Relaxed structures from a DFT study of these cases:
- P on Si's site with added H near the interface of Si3N4 on Si(001)
- P on Si's site near the interface of Si3N4 on Si(001)

They can include metastable forms and reference structures, such as a clean host or a free molecule. Learned potentials proposed many of the starting structures, and made any amorphous part.

A periodic cell (H19N72PSi162), relaxed in r2SCAN:
254
Lattice="11.5491 0 0 0 11.5491 0 0.5542 0.4135 28.1478" pbc="T T T"
N 6.854 3.518 0.032
N 11.395 5.036 0.092
Si 6.575 8.941 0.064
N 6.579 10.629 0.155
H 0.074 6.01 0.257
N 4.034 3.948 0.464
N 4.165 0.229 0.586
Si 9.717 0.441 0.832
Si 9.922 4.545 0.979
Si 9.721 8.439 0.998
Si 2.475 3.481 1.148
Si 5.634 3.797 1.216
Si 2.814 7.73 1.323
Si 2.557 11.528 1.253
Si 5.65 11.41 1.428
Si 5.208 7.83 1.552
Si 9.968 2.365 2.226
Si 2.118 5.673 2.343
Si 9.759 6.37 2.388
Si 5.879 5.804 2.513
Si 9.618 10.188 2.497
Si 5.989 1.918 2.582
Si 2.16 9.638 2.577
Si 2.268 1.821 2.705
Si 5.707 9.671 2.94
Si 8.033 2.164 3.726
Si 0.178 6.053 3.703
Si 0.202 2.152 3.791
Si 7.863 6.043 3.779
Si 0.094 9.879 3.766
Si 3.958 5.773 3.887
Si 7.814 9.838 3.962
Si 4.143 1.936 4.058
Si 3.829 9.73 4.224
Si 0.178 4.111 5.112
Si 7.921 4.076 5.121
Si 0.159 7.924 5.143
Si 0.163 0.222 5.184
Si 7.887 0.268 5.219
Si 7.843 7.88 5.248
Si 4.04 3.931 5.303
Si 3.94 7.697 5.321
Si 3.994 0.122 5.485
Si 9.822 4.062 6.515
Si 9.807 0.179 6.583
Si 2.056 4.034 6.564
Si 6.012 4.034 6.561
Si 2.012 7.845 6.614
Si 5.92 7.837 6.601
Si 9.801 7.858 6.554
Si 2.004 0.201 6.679
Si 6.002 0.185 6.668
Si 9.809 2.145 7.898
Si 9.802 5.949 7.938
Si 9.802 9.776 7.938
Si 2.029 2.149 7.974
Si 5.965 2.139 7.963
Si 2.045 5.933 7.962
Si 5.959 5.933 7.961
Si 2.059 9.771 7.967
Si 5.962 9.763 7.963
Si 3.998 2.147 9.276
Si 7.902 2.137 9.283
Si 11.678 2.147 9.333
Si 11.7 5.933 9.336
Si 4.001 5.958 9.286
Si 7.875 5.95 9.316
Si 4.011 9.781 9.293
Si 7.879 9.757 9.318
Si 11.708 9.752 9.342
Si 4.005 0.188 10.588
Si 7.884 0.191 10.595
Si 11.707 0.18 10.62
Si 7.867 4.036 10.681
Si 3.992 4.055 10.659
Si 11.704 4.051 10.726
Si 7.867 7.85 10.715
Si 11.717 7.828 10.734
Si 4.009 7.859 10.686
Si 5.939 0.232 11.912
Si 2.094 0.208 11.953
Si 5.911 4.044 12.011
Si 9.791 11.684 11.961
Si 9.774 4.05 12.055
Si 2.106 4.068 12.068
Si 2.11 7.84 12.103
Si 9.782 7.813 12.087
Si 5.921 7.856 12.074
Si 2.133 2.104 13.349
Si 5.852 2.107 13.336
Si 9.795 2.06 13.275
Si 2.062 9.862 13.326
Si 5.967 9.897 13.278
Si 9.795 9.784 13.359
Si 2.142 5.924 13.548
Si 5.913 5.901 13.459
Si 9.759 5.913 13.508
Si 7.838 2.016 14.535
Si 11.725 2.061 14.606
Si 4.027 10.035 14.579
Si 7.857 9.759 14.677
Si 11.71 9.794 14.734
Si 3.979 2.203 14.83
Si 11.706 5.891 14.847
Si 7.798 5.834 14.87
Si 4.094 5.903 14.981
Si 4.212 8.137 15.836
Si 7.842 11.73 15.951
Si 11.619 11.772 16.044
Si 7.865 3.748 16.068
Si 11.745 3.861 16.072
Si 7.764 7.853 16.096
Si 11.799 7.868 16.116
Si 3.95 0.28 16.183
Si 4.012 3.931 16.508
Si 2.365 8.426 17.118
H 9.622 9.715 17.099
Si 9.682 0.712 17.346
Si 9.816 3.187 17.257
Si 9.737 8.222 17.251
Si 5.911 8.516 17.422
Si 5.993 11.706 17.41
P 1.884 11.758 17.471
Si 6.16 3.255 17.64
Si 1.91 3.405 17.598
N 2 10.001 17.787
N 6.039 10.117 18.16
N 2.789 7.378 18.449
N 6.248 1.566 18.462
H 6.381 6.634 18.736
N 5.675 7.365 18.697
N 9.798 4.006 18.847
H 11.637 7.275 18.828
H 6.76 10.057 18.893
N 6.655 4.346 18.96
N 1.342 4.516 18.978
N 1.375 0.298 19.131
Si 1.179 10.106 19.315
Si 4.192 6.854 19.369
N 11.041 9.805 19.374
N 4.021 5.132 19.456
Si 1.403 7.416 19.473
Si 9.828 11.068 19.45
Si 9.756 8.607 19.565
Si 8.239 4.056 19.671
Si 11.342 4.15 19.722
N 8.646 9.934 20.05
Si 6.416 1.698 20.22
Si 5.372 4.336 20.208
Si 2.448 4.992 20.263
N 1.752 8.92 20.371
Si 0.521 1.058 20.45
N 10.411 0.592 20.598
N 7.844 2.601 20.607
N 11.93 2.739 20.581
N 5.136 2.74 20.738
N 1.741 6.477 20.804
H 9.807 1.364 20.869
N 9.296 7.697 20.988
H 3.891 10.423 21.004
N 8.421 5.014 21.1
N 4.157 7.257 21.15
H 6.069 8.661 21.096
N 10.999 4.995 21.242
N 6.009 0.568 21.515
Si 2.598 7.902 21.47
H 6.525 5.839 21.62
Si 8.323 9.156 21.598
N 5.77 5.167 21.671
Si 9.639 6.099 21.685
N 1.237 11.629 21.703
N 3.059 4.452 21.807
N 6.596 9.207 21.779
H 0.595 10.886 21.948
Si 11.253 3.425 22.008
Si 8.314 3.558 21.998
N 3.973 10.475 22.021
Si 4.936 1.821 22.187
Si 4.269 5.786 22.196
Si 5.71 10.588 22.332
N 3.234 1.633 22.405
N 9.788 2.74 22.404
H 11.547 8.771 22.457
Si 2.702 11.551 22.581
Si 2.529 3.16 22.828
N 11.304 7.977 23.033
H 10.979 11.802 22.955
N 2.39 8.22 23.077
N 0.842 3.046 23.19
N 8.965 9.514 23.228
N 9.325 6.381 23.425
N 7.995 3.795 23.711
N 5.475 2.038 23.85
Si 9.823 8.064 23.836
N 8.242 0.932 23.892
Si 9.109 2.411 23.931
N 4.222 5.99 23.913
Si 1.126 7.472 23.892
N 10.901 11.496 23.92
N 1.394 5.829 24.044
N 6.075 10.823 24.041
N 2.237 10.884 24.125
Si 9.231 11.053 24.215
H 4.474 7.909 24.262
N 3.091 3.56 24.378
H 0.609 5.318 24.432
Si 2.706 9.241 24.418
Si 6.609 0.88 24.485
Si 8.4 5.311 24.483
Si 2.834 5.237 24.744
N 4.334 8.792 24.743
Si 12.006 2.775 24.826
N 7.059 6.301 24.888
Si 0.804 11.546 24.896
Si 5.5 5.657 25.012
N 10.302 2.537 25.069
Si 4.471 2.808 25.078
N 1.408 8.409 25.342
Si 5.583 9.76 25.32
N 1.27 1.52 25.585
N 10.107 8.382 25.563
N 5.24 4.157 25.789
N 11.965 4.133 25.871
N 8.799 10.813 25.882
N 9.113 4.874 26.022
N 6.592 1.014 26.225
Si 10.336 3.743 26.249
N 11.862 10.693 26.229
N 3.927 1.741 26.325
N 6.998 8.827 26.304
Si 11.674 9.008 26.3
Si 8.83 9.202 26.375
N 2.818 5.366 26.487
Si 6.782 7.067 26.454
N 5.202 6.529 26.57
N 4.776 10.577 26.552
Si 5.04 0.641 27.013
Si 2.307 1.735 26.966
H 4.068 10.038 27.033
Si 4.445 5.079 27.07
Si 8.015 11.926 27.058
Si 1.42 4.6 27.15
H 10.325 3.259 27.629
Si 8.581 5.066 27.688
N 7.792 6.567 27.705
N 9.065 1.318 27.905
N 2.055 3.207 27.941
Si 12.01 11.048 27.895
H 2.996 8.327 28.038
N 2.043 11.893 28.016
H 7.745 2.964 28.127
H 8.386 7.293 28.096
N 8.855 8.979 28.084
N 11.628 9.194 28.077

A periodic cell (H19N72PSi162, charge +2), relaxed in HSE06:
254
Lattice="11.5491 0 0 0 11.5491 0 0.5542 0.4135 28.1478" pbc="T T T"
N 6.866 3.526 0.037
N 11.41 5.007 0.107
Si 6.559 8.941 0.051
N 6.547 10.628 0.126
H 0.094 5.979 0.266
N 4.046 3.947 0.472
N 4.156 0.216 0.577
Si 9.71 0.449 0.813
Si 9.928 4.542 0.985
Si 9.718 8.465 0.977
Si 2.492 3.466 1.151
Si 5.646 3.799 1.22
Si 2.55 11.52 1.245
Si 2.816 7.724 1.35
Si 5.641 11.407 1.419
Si 5.209 7.827 1.563
Si 9.964 2.362 2.225
Si 2.127 5.66 2.351
Si 9.771 6.381 2.375
Si 5.888 5.803 2.517
Si 9.63 10.201 2.491
Si 5.988 1.914 2.581
Si 2.166 9.64 2.589
Si 2.269 1.808 2.71
Si 5.714 9.674 2.939
Si 8.033 2.159 3.728
Si 0.183 6.052 3.703
Si 0.2 2.148 3.792
Si 7.875 6.049 3.776
Si 0.098 9.882 3.773
Si 3.966 5.77 3.891
Si 7.823 9.847 3.959
Si 4.146 1.931 4.062
Si 3.839 9.735 4.231
Si 0.175 4.109 5.112
Si 7.925 4.078 5.118
Si 0.162 7.923 5.142
Si 0.159 0.223 5.195
Si 7.889 0.27 5.228
Si 7.849 7.885 5.244
Si 4.043 3.928 5.307
Si 3.946 7.696 5.32
Si 4.001 0.124 5.5
Si 9.82 4.06 6.519
Si 9.804 0.18 6.601
Si 2.055 4.033 6.562
Si 6.017 4.033 6.563
Si 2.015 7.845 6.612
Si 5.927 7.837 6.601
Si 9.804 7.858 6.555
Si 2.005 0.203 6.688
Si 6.01 0.187 6.687
Si 9.802 2.151 7.914
Si 9.8 5.949 7.939
Si 9.797 9.768 7.949
Si 5.971 2.149 7.979
Si 2.028 2.155 7.982
Si 2.043 5.932 7.959
Si 5.963 5.932 7.964
Si 2.058 9.767 7.969
Si 5.966 9.755 7.972
Si 3.997 2.156 9.286
Si 7.902 2.153 9.315
Si 11.675 2.154 9.343
Si 7.878 5.949 9.324
Si 11.698 5.933 9.335
Si 3.999 5.958 9.281
Si 7.876 9.74 9.339
Si 11.707 9.746 9.346
Si 4.01 9.774 9.297
Si 4.005 0.186 10.582
Si 7.88 0.186 10.598
Si 11.702 0.178 10.614
Si 3.986 4.07 10.671
Si 7.87 4.06 10.722
Si 11.699 4.061 10.737
Si 4.004 7.849 10.69
Si 7.86 7.828 10.747
Si 11.713 7.82 10.74
Si 2.091 0.207 11.939
Si 5.934 0.229 11.91
Si 5.895 4.079 12.038
Si 9.789 11.677 11.959
Si 2.096 4.084 12.083
Si 9.79 4.068 12.098
Si 2.107 7.828 12.108
Si 5.898 7.835 12.1
Si 9.79 7.791 12.11
Si 9.791 2.05 13.275
Si 2.135 2.104 13.332
Si 5.862 2.119 13.312
Si 2.058 9.858 13.306
Si 5.958 9.887 13.271
Si 9.78 9.773 13.353
Si 5.867 5.909 13.544
Si 2.132 5.932 13.587
Si 9.786 5.923 13.59
Si 7.833 2.027 14.527
Si 11.73 2.04 14.589
Si 4.014 10.019 14.56
Si 7.843 9.747 14.668
Si 11.707 9.774 14.705
Si 3.993 2.211 14.788
Si 7.791 5.838 14.906
Si 11.755 5.917 14.969
Si 4.015 5.911 15.096
Si 4.128 8.205 15.94
Si 7.804 11.723 15.915
Si 11.618 11.73 16.012
Si 3.988 0.291 16.118
Si 7.845 3.746 16.077
Si 11.71 3.797 16.098
Si 7.716 7.865 16.116
Si 11.822 7.971 16.228
Si 4.006 3.815 16.572
H 9.577 9.781 17.151
Si 9.646 0.73 17.267
Si 9.783 3.189 17.277
Si 9.687 8.276 17.259
Si 2.369 8.664 17.349
Si 5.998 11.711 17.424
P 1.955 11.799 17.37
Si 5.883 8.535 17.467
Si 6.17 3.222 17.659
Si 1.824 3.335 17.702
H 11.367 9.766 18.21
N 6.019 10.136 18.191
N 2.115 10.322 18.216
N 1.617 1.569 18.434
N 6.269 1.556 18.469
N 2.777 7.474 18.542
N 5.654 7.383 18.738
H 6.356 6.649 18.759
H 11.593 7.21 18.846
N 9.807 4.005 18.864
N 6.652 4.341 18.949
N 1.35 4.499 18.945
H 6.657 10.089 18.987
N 11.185 9.935 19.201
N 4.021 5.114 19.424
Si 4.182 6.846 19.417
Si 9.878 11.206 19.364
Si 1.355 7.343 19.513
Si 9.746 8.657 19.584
Si 8.23 4.067 19.675
Si 11.331 4.227 19.754
Si 1.339 10.201 19.805
Si 0.783 1.34 20.056
Si 6.418 1.706 20.231
Si 5.373 4.317 20.198
N 8.858 10.064 20.165
N 10.693 0.801 20.261
Si 2.483 4.909 20.263
N 1.606 8.752 20.518
N 7.839 2.619 20.603
N 0.504 2.893 20.632
H 10.116 1.523 20.691
N 5.116 2.723 20.716
N 1.737 6.352 20.791
N 1.634 11.547 20.816
H 4.05 10.336 20.873
N 9.309 7.742 20.978
N 8.413 5.038 21.09
H 6.15 8.65 21.074
N 4.142 7.193 21.175
N 10.97 5.04 21.264
N 6.007 0.576 21.508
Si 2.565 7.737 21.525
H 6.54 5.801 21.612
Si 8.384 9.209 21.643
N 5.78 5.137 21.654
Si 9.618 6.128 21.702
N 6.662 9.255 21.711
N 3.096 4.393 21.804
N 4.017 10.414 21.889
Si 11.267 3.464 22.04
Si 8.331 3.571 21.99
Si 4.91 1.807 22.178
Si 4.287 5.722 22.218
Si 5.73 10.588 22.309
Si 2.697 11.489 22.277
N 3.194 1.59 22.361
N 9.806 2.725 22.351
H 11.599 8.8 22.584
Si 2.526 3.121 22.839
H 11.034 11.555 22.822
N 11.309 7.948 23.048
N 2.398 8.1 23.103
N 0.844 3.038 23.203
N 8.996 9.527 23.245
N 9.3 6.407 23.421
N 8.037 3.794 23.69
N 5.46 2.029 23.827
N 2.11 10.848 23.813
N 10.905 11.514 23.829
N 8.242 0.933 23.869
Si 9.135 2.395 23.9
N 4.227 5.955 23.916
Si 1.113 7.425 23.944
Si 9.833 8.065 23.859
N 6.077 10.817 24.01
N 1.38 5.786 24.095
Si 9.245 11.074 24.209
H 4.433 7.919 24.255
Si 2.674 9.252 24.325
N 3.1 3.53 24.373
Si 6.607 0.876 24.464
Si 8.403 5.308 24.489
H 0.628 5.277 24.553
N 4.309 8.834 24.676
Si 12.017 2.753 24.839
Si 2.844 5.202 24.76
Si 0.812 11.548 24.794
N 7.055 6.283 24.887
Si 5.501 5.64 25.025
N 10.312 2.523 25.052
Si 4.478 2.789 25.083
N 1.408 8.444 25.32
Si 5.572 9.762 25.298
N 1.315 1.49 25.533
N 10.107 8.396 25.566
N 5.237 4.142 25.791
N 11.967 4.092 25.897
N 8.813 10.826 25.868
N 9.125 4.87 26.012
N 6.586 1 26.198
N 11.903 10.717 26.158
N 3.938 1.721 26.317
Si 10.328 3.719 26.252
N 6.99 8.83 26.282
Si 11.67 9.044 26.274
Si 6.782 7.066 26.448
Si 8.822 9.216 26.371
N 2.823 5.341 26.493
N 4.756 10.571 26.522
N 5.202 6.518 26.561
Si 5.047 0.621 27.011
Si 2.322 1.714 26.953
H 4.054 10.026 27.003
Si 4.449 5.064 27.078
Si 8.005 11.928 27.051
Si 1.43 4.57 27.169
H 10.281 3.227 27.628
Si 8.591 5.071 27.685
N 7.804 6.574 27.689
Si 12.001 11.078 27.841
N 9.041 1.317 27.909
N 2.078 3.181 27.94
N 11.601 9.252 28.032
N 2.038 11.886 28.005
H 7.759 2.973 28.135
H 8.388 7.305 28.082
H 2.993 8.324 28.067
N 8.841 8.992 28.074

A periodic cell (H19N72PSi162, charge +2), relaxed in HSE06:
254
Lattice="11.5491 0 0 0 11.5491 0 0.5542 0.4135 28.1478" pbc="T T T"
N 6.865 3.534 0.035
Si 6.562 8.949 0.05
N 11.408 5.019 0.114
N 6.549 10.636 0.13
H 0.082 5.994 0.265
N 4.044 3.953 0.473
N 4.154 0.227 0.581
Si 9.709 0.453 0.815
Si 9.925 4.549 0.987
Si 9.72 8.471 0.97
Si 2.49 3.471 1.152
Si 5.645 3.802 1.217
Si 2.547 11.524 1.244
Si 2.818 7.719 1.343
Si 5.639 11.41 1.42
Si 5.211 7.827 1.557
Si 9.965 2.364 2.224
Si 2.126 5.657 2.349
Si 9.77 6.387 2.376
Si 5.888 5.803 2.515
Si 9.631 10.2 2.489
Si 5.989 1.914 2.578
Si 2.167 9.635 2.579
Si 2.269 1.809 2.708
Si 5.712 9.671 2.935
Si 8.034 2.152 3.724
Si 0.183 6.045 3.701
Si 0.2 2.142 3.789
Si 7.875 6.043 3.774
Si 0.1 9.871 3.765
Si 3.966 5.762 3.888
Si 7.822 9.836 3.952
Si 4.147 1.924 4.058
Si 3.835 9.724 4.224
Si 0.177 4.101 5.111
Si 7.926 4.069 5.114
Si 0.165 7.915 5.138
Si 0.163 0.211 5.185
Si 7.891 0.258 5.218
Si 7.849 7.876 5.24
Si 4.045 3.919 5.303
Si 3.946 7.686 5.316
Si 4.001 0.111 5.49
Si 9.821 4.045 6.514
Si 9.805 7.844 6.547
Si 9.807 0.159 6.586
Si 2.057 4.018 6.559
Si 6.019 4.018 6.558
Si 2.016 7.83 6.609
Si 5.927 7.822 6.596
Si 2.006 0.187 6.68
Si 6.01 0.167 6.672
Si 9.807 2.126 7.898
Si 9.8 5.935 7.931
Si 9.799 9.752 7.941
Si 2.031 2.135 7.974
Si 5.972 2.123 7.964
Si 2.045 5.916 7.956
Si 5.966 5.916 7.958
Si 5.966 9.74 7.964
Si 2.06 9.752 7.965
Si 4.003 2.127 9.274
Si 7.906 2.111 9.292
Si 11.676 2.125 9.331
Si 4.003 5.935 9.276
Si 7.882 5.931 9.318
Si 11.697 5.911 9.328
Si 7.877 9.722 9.329
Si 11.708 9.726 9.339
Si 4.012 9.755 9.291
Si 4.01 0.162 10.581
Si 7.884 0.157 10.599
Si 11.703 11.703 10.613
Si 3.995 4.038 10.655
Si 7.881 4.017 10.682
Si 11.696 4.031 10.72
Si 4.01 7.828 10.682
Si 7.861 7.815 10.739
Si 11.711 7.798 10.731
Si 2.093 0.181 11.937
Si 5.937 0.198 11.913
Si 5.921 4.029 12.001
Si 9.793 11.647 11.963
Si 2.098 4.038 12.053
Si 9.78 4.016 12.072
Si 2.108 7.799 12.092
Si 5.901 7.817 12.098
Si 9.789 7.775 12.104
Si 9.791 2.016 13.284
Si 2.124 2.075 13.332
Si 5.872 2.092 13.308
Si 2.055 9.825 13.299
Si 5.957 9.865 13.292
Si 9.791 9.75 13.368
Si 2.135 5.884 13.543
Si 5.92 5.856 13.491
Si 9.755 5.876 13.536
Si 7.832 1.995 14.54
Si 11.729 1.993 14.606
Si 3.991 10.004 14.575
Si 7.852 9.724 14.684
Si 11.73 9.754 14.725
Si 3.994 2.194 14.771
Si 7.803 5.817 14.917
Si 11.722 5.827 14.872
Si 4.064 5.797 14.996
Si 4.295 8.08 15.794
Si 7.81 11.695 15.937
Si 3.965 0.297 16.122
Si 7.846 3.719 16.083
Si 11.685 3.775 16.087
Si 11.731 7.846 16.129
Si 7.794 7.852 16.144
Si 11.594 11.7 16.058
Si 4.002 3.795 16.564
Si 2.398 7.957 16.984
H 9.702 9.779 17.084
Si 9.639 0.688 17.318
Si 9.774 3.158 17.297
Si 9.744 8.295 17.337
P 1.917 0.395 17.398
Si 5.985 11.69 17.428
Si 5.921 8.483 17.451
Si 6.167 3.199 17.665
Si 1.798 3.418 17.708
N 5.939 10.096 18.183
N 2.13 10.558 18.335
N 1.599 1.712 18.442
N 6.263 1.532 18.48
N 2.793 7.341 18.485
H 3.126 10.451 18.525
H 6.38 6.604 18.747
N 5.667 7.327 18.708
H 11.64 7.321 18.845
N 9.795 4.01 18.87
N 1.318 4.586 18.939
N 6.636 4.325 18.951
H 6.559 10.048 18.997
N 4.007 5.078 19.439
Si 4.217 6.789 19.421
N 11.164 9.918 19.43
Si 9.931 11.172 19.418
Si 1.397 7.413 19.516
Si 9.84 8.734 19.644
Si 8.218 4.076 19.682
Si 11.315 4.28 19.758
Si 1.229 10.241 19.858
Si 0.771 1.408 20.087
N 8.786 10.089 20.144
N 10.672 0.907 20.205
Si 6.422 1.695 20.247
Si 5.361 4.287 20.208
Si 2.449 4.941 20.282
H 10.046 1.672 20.438
N 1.825 8.82 20.432
N 7.83 2.634 20.619
N 0.52 2.971 20.648
N 5.104 2.699 20.718
N 1.749 6.415 20.803
H 4.013 10.294 20.917
N 1.574 11.601 20.876
N 9.303 7.774 20.986
N 8.398 5.062 21.087
N 4.181 7.183 21.165
H 6.102 8.604 21.163
N 10.957 5.093 21.265
N 6.009 0.575 21.528
Si 2.624 7.781 21.523
H 6.543 5.761 21.615
Si 8.36 9.227 21.623
N 5.775 5.106 21.663
Si 9.598 6.168 21.697
N 6.634 9.254 21.735
N 3.077 4.417 21.814
N 3.999 10.438 21.923
Si 8.319 3.601 22.002
Si 11.26 3.517 22.052
Si 4.905 1.805 22.192
Si 4.29 5.713 22.225
Si 5.718 10.594 22.329
Si 2.67 11.519 22.293
N 3.189 1.612 22.381
N 9.802 2.783 22.367
H 11.592 8.861 22.611
Si 2.517 3.14 22.85
H 11.028 11.601 22.825
N 11.312 7.988 23.042
N 2.408 8.133 23.096
N 0.836 3.067 23.212
N 8.984 9.553 23.235
N 9.296 6.433 23.421
N 8.019 3.82 23.702
N 5.457 2.044 23.836
Si 9.827 8.095 23.845
N 2.102 10.871 23.831
N 10.896 11.539 23.83
N 8.237 0.96 23.871
Si 9.128 2.424 23.905
N 4.228 5.971 23.919
Si 1.117 7.452 23.928
N 6.074 10.835 24.026
N 1.379 5.813 24.093
Si 9.235 11.094 24.201
H 4.43 7.934 24.267
Si 2.675 9.279 24.331
N 3.096 3.551 24.381
Si 6.606 0.894 24.473
Si 8.402 5.335 24.492
H 0.625 5.31 24.555
N 4.308 8.85 24.688
Si 12.007 2.773 24.845
Si 2.84 5.224 24.764
Si 0.798 11.568 24.8
N 7.052 6.303 24.893
Si 5.501 5.655 25.03
N 10.303 2.545 25.061
Si 4.473 2.805 25.088
N 1.407 8.463 25.313
Si 5.571 9.777 25.309
N 1.304 1.51 25.54
N 10.104 8.416 25.557
N 5.235 4.157 25.796
N 11.963 4.115 25.9
N 8.804 10.844 25.865
N 9.124 4.896 26.017
N 6.583 1.019 26.207
N 11.89 10.733 26.161
N 3.932 1.735 26.322
Si 10.324 3.743 26.256
N 6.988 8.845 26.288
Si 11.667 9.057 26.267
Si 8.821 9.234 26.366
N 2.82 5.358 26.498
Si 6.779 7.081 26.454
N 4.754 10.585 26.533
N 5.199 6.532 26.568
Si 5.043 0.638 27.015
Si 2.315 1.728 26.955
H 4.051 10.042 27.013
Si 4.446 5.078 27.082
Si 8.003 11.941 27.053
Si 1.427 4.585 27.173
H 10.275 3.245 27.63
Si 8.586 5.085 27.689
N 7.796 6.587 27.699
Si 11.998 11.084 27.843
N 9.039 1.326 27.915
N 2.073 3.193 27.942
N 11.605 9.257 28.028
N 2.035 11.896 28.004
H 7.761 2.982 28.131
H 8.39 7.317 28.08
H 2.993 8.313 28.061
N 8.844 9.002 28.069
